DFT results

Crystal; System; Method; Remark; Highest phonon wavenumber at q = 0 (without LO–TO splitting) [cm^-1]
brownmillerite barium indium oxide; biaxial ε∥ = +1%, (001) plane; PBEsol; without LO-TO splitting; 620